With HSE06, we obtain for KLaZrTiO₆ in P2/m, #10 (at 4.5 GPa) a theoretical energy gap of 3.62 eV.